Simulation summary

monoclinic ZrO2 [P21/c], Ca on Zr's site next to Cl on O's site, charge 0, spin 1/2, on the O site with 3 Zr at a mean 2.09 Å, about C1 symmetry, nucleus: Zr with 7 O at 2.06 to 2.24 Å, 2.22 Å from the atom with the most spin by r2SCAN on HSE06 geometries (remark: this charge is never the stable one; the isotropic part lacks core polarization; in a test radical the isotropic part was over 25% off the all-electron value) => Zr-91 spin-dipolar hyperfine constant A_dip (A∥ = A_iso + 2A_dip) -0.90 MHz